Simulation summary

| formula | symmetry | system | functional | remark | result |
|---|---|---|---|---|---|
| a-InGaZnO (In:Ga:Zn = 2:2:1) | - | Ga atom (bonded to 4 O; 3.59 Å from the defect) at interstitial H (charge -1; as a hydroxyl; nearest metals Zn at 2.4 Å, Ga at 2.5 Å, In at 2.5 Å, In at 3.0 Å and Ga at 3.2 Å) | HSE06 on r²SCAN geometries | such values missed their lab check; a learned potential made the glass; it may ionize in a larger cell; metals trap two of the electrons, and in HSE06 such forms are almost never as stable as charge +1 | NQCC C_Q for Ga-71 11.2 MHz |
| H_i in a-In-Ga-Zn-O (In:Ga:Zn = 3:2:1) | - | charge: +1, geometry: hydroxyl, O–Zn: 2.03 Å, O–In: 2.23 Å, H to next O: 1.85 Å | r2SCAN | a learned potential made the glass; this method's wavenumbers just missed their lab check | ω(O-H), harmonic stretch 3371 cm⁻¹; O-H bond length 0.985 angstrom; net atomic charge of H from Bader analysis 0.60 e |
| NbSi$_{2}$ | P6$_{2}$22, #180 | random distribution of silicon vacancies, 12.2 defects per 100 lattice sites, i.e. 18% of the Si sublattice | PBEsol | many defects may have changed form on relaxing; not fully relaxed | density of states at the Fermi level 0.48 states/(eV atom) |
| monoclinic ZrO2 | P21/c | vacancy of Zr, charge -3, spin 1/2, about C1 symmetry, nucleus: Zr with 7 O at 2.04 to 2.29 Å, 2.06 Å from the atom with the most spin | DD-PBE0 on HSE06 geometries | this charge is never the stable one | Voronoi atomic spin population ρ -0.015 electrons |
| H-covered Si(001)-2×1 with unrebonded SB steps | - | reaction Si3H8(g) + H* → SiH3* + Si2H6(g) (exchange with a surface group; the molecule's Si atom gives one of its own H atoms to the leaving group, and takes the surface's) at a surface Si atom at a step's edge, 4.73 nm² cell | transition-state theory on RPBE//r²SCAN+rVV10 | not checked against measurements | log10 of the rate in s⁻¹ per unoccupied site for gas-phase reactant at 1 Torr crossing the barrier at 400 °C -14.5; log10 of the rate in s⁻¹ per unoccupied site for gas-phase reactant at 1 Torr crossing the barrier at 600 °C -10.8; log10 of the rate in s⁻¹ per unoccupied site for gas-phase reactant at 1 Torr crossing the barrier at 800 °C -8.5; log10 of the rate in s⁻¹ per unoccupied site for gas-phase reactant at 1 Torr crossing the barrier at 1000 °C -6.8 |
| Al | Fm-3m | cleavage through a sheet of Pb on Al sites in the (111) plane, 3.63 Pb per nm² or 1 per 4 primitive cells of the plane, neutral cell, cut between atomic planes 2.30 Å apart, with Pb on the relaxed surface after cleaving | r2SCAN | - | work function Φ (of the face with Pb) 3.8 eV |
| gaseous Sn(CH2tBu)Cl3 | - | name: trichloro(neopentyl)tin | r²SCAN-D4//ωB97X-D3(BJ) | not checked against measurements; the ion is at best metastable | adiabatic ionization energy (AIE) 9.31 eV |
| O-vacancy defect in a-In-Ga-Zn-O of metal composition In:Ga:Zn = 2:3:1 (atomic) | - | 174-atom cell, configuration 4 | DD-PBE0 | a learned potential made the glass; not checked against measurements; corrected for the glass's own relaxation | E$_{m}$ (long-range, from the deepest site), q = +2 1.25 eV |
| Al(iPr-amd)(C2H5) adsorbed on Al-terminated θ-CuAl2(001) | - | iPr-amd: N,N'-diisopropylacetamidinate | rev-vdW-DF2 | - | total net Bader charge summed over the adsorbate atoms -1.14 e; work-function difference between the surface with and without the adsorbate, one adsorbate per 1.83 nm² -0.50 eV; highest unscaled harmonic adsorbate frequency ω$_{max}$ 3055 cm⁻¹ |
| zinc-blende ZnS | F-43m | As on S's site, in the growth that favours it most, with chemical potentials relative to the elements of -0.22 eV for As and -1.75 eV for S | r²SCAN with HSE06 band edges + a polaron self-interaction correction | not checked against measurements | energy of formation for net charge 0 with the electron chemical potential at the VBM 1.25 eV |
| sphalerite-structure GaN:(Ca,Si) with 16.7 at.% Ca and 16.7 at.% Si relative to all cations | - | relaxed lattice parameters and positions (zero stress), one Ga$_{32}$Ca$_{8}$Si$_{8}$N$_{48}$ SQS, no configurational averaging | r²SCAN+rVV10 | - | ECN of N 3.3; average bond length of N 1.910 angstrom |
| an antiparallel bilayer of PtS2 in AbC AcB stacking | - | at -2% biaxial strain, sites lettered from the bottom, anions in capitals | HSE06-D3(BJ) on r²SCAN+rVV10 geometries | not checked against measurements | electrostatic potential of the top vacuum region relative to the bottom one 83.4 mV |
| bulk Ru | P63/mmc | etch reaction Ru(s) + Hacac(g) → Ru(acac)(g) + 0.5 H2(g) | RPBE//r²SCAN+rVV10 | only r2SCAN+rVV10 has a lab check's verdict; another spin state is close in energy | energy of the overall reaction per atom removed 4.56 eV |
| gaseous nPrSH | - | name: 1-propanethiol | B2GP-PLYP-D3(BJ)//ωB97X-D3(BJ) | - | IP_vert 9.12 eV; adiabatic ionization energy (AIE) 9.02 eV |
| the Si-rich antiphase boundary on (1 1 1) with displacement vector 1/2[1 0 0] in fluorite NiSi2 | - | - | r²SCAN + Landauer transport | this method missed its lab check on pure metals' clean boundaries | specific resistance 1.04 fΩ m²; average probability of electron reflection 37.2 %; specific Landauer conductance (per unit area) 0.3586 ×10¹⁵ S/m² |
| a-InGaZnO (In:Ga:Zn = 2:1:2) | - | Ga atom (bonded to 5 O; 3.64 Å from the defect) at an O vacancy (charge 0; the missing O was bonded to 1 In, 1 Ga and 2 Zn; nearest metals Zn at 1.6 Å, Ga at 1.8 Å, Zn at 1.8 Å, In at 2.9 Å and Zn at 3.4 Å) | r2SCAN | not checked against measurements; a learned potential made the glass; with the core hole its sign may differ | initial-state Ga 1s core-level binding energy shift relative to the Ga average in the defect-free film 0.29 eV; change in the atom's initial-state Ga 1s binding energy on introducing the defect 0.04 eV |
| CF2CO adsorbed on Ir(211) | - | - | RPBE//rev-vdW-DF2 | the same calculation in rev-vdW-DF2 missed its lab check | adsorption energy (negative values indicate binding) -2.12 eV; ΔE$_{form}$ (ref. H$_{2}$O(g), CH$_{4}$(g), HF(g), H$_{2}$(g)) 4.87 eV |
| formation of SiCl$_{2}$* and OH* from SiCl$_{2}$OH* on (10$\bar{1}$1)-oriented hexagonal MoSi$_{2}$ with a terminating Si layer | - | - | harmonic transition-state theory on r²SCAN+rVV10//rev-vdW-DF2 | the same calculation in rev-vdW-DF2 missed its lab check on barriers | log₁₀ of the forward rate constant k$_{f}$ (s⁻¹) at 200 °C 11.0; log₁₀ of the forward rate constant k$_{f}$ (s⁻¹) at 300 °C 11.4; log₁₀ of the forward rate constant k$_{f}$ (s⁻¹) at 400 °C 11.6; log10 k$_{b}$ (s⁻¹ per site, unit coverages) at 300 °C 9.7 |
| TaN | P$\bar{6}$m2, #187 | Co substituting for Ta (Co$_{\mathrm{Ta}}$) | r2SCAN | not checked against measurements | heat of solution of cobalt (references: bulk Co and bulk Ta) 3.50 eV |
| subsurface N interstitial in Pt(111) | - | 2.1 N/nm², most stable site at a depth of 2.15–4.3 Å | rev-vdW-DF2 | - | perpendicular height of nitrogen measured from the outermost atoms of the clean surface -2.82 angstrom; distance between N and the closest Pt atom 1.93 angstrom; QTAIM charge of N -0.62 e |
| polar orthorhombic (Pca21) HfO$_{2}$ with Gd on 3.12% of the cation sites and F on 1.56% of the anion sites | - | relaxed lattice parameters and positions (zero stress), one Hf$_{31}$GdO$_{63}$F SQS, no configurational averaging | r²SCAN+rVV10 | - | mean Z* of Gd 4.03 e; mean Z* of Hf 5.19 e; mean Z* of O -2.59 e; mean Z* of F -1.56 e |
| polar orthorhombic (Pca21) HfO2 with Lu on 12.5% of the cation sites and Nb on 12.5% of the cation sites | - | stress-free, one quasi-random Hf24Lu4Nb4O64 cell, uniform polarization reversal with the polar and spacer layers swapping roles | r2SCAN | the same calculation in r2SCAN+rVV10 missed its lab check; another path to the same state is lower; real films switch at far lower fields | ideal coercive field from the steepest point of the switching energy profile, forward 12.4 MV/cm; intrinsic coercive field for backward switching, from the steepest slope of the energy path 19.4 MV/cm |
| ligand-exchange pathway from SiH(CH$_{3}$)$_{3}$ + Si$_{2}$H$_{6}$ to SiH$_{2}$(CH$_{3}$)$_{2}$ + CH$_{3}$SiH$_{2}$SiH$_{3}$ in the gas phase | - | - | CCSD(T)//ωB97X-D3(BJ) | not checked against measurements | 298 K activation enthalpy for the singlet channel measured from the separated-reactant asymptote 299.5 kJ mol⁻¹ |
| bixbyite In$_{2}$O$_{3}$ | Ia$\bar{3}$, #206 | complex of an O self-interstitial and an O self-interstitial (O$_{\mathrm{i}}$–O$_{\mathrm{i}}$), charge -2, atom: In with 7 O at 2.14 to 2.27 Å, 2.1 Å from the defect | r²SCAN ΔSCF | such values missed their lab check, which had only other elements | In 3d core-level shift relative to the same site in the perfect crystal -0.44 eV; In 3d binding energy minus its site-averaged value in the defect-free lattice -0.42 eV; In 3d BE shift due to initial-state effects, relative to the same lattice site in the pristine bulk -0.48 eV; core-hole screening component of the indium 3d XPS chemical shift vs. the same crystallographic site in the defect-free crystal 0.04 eV |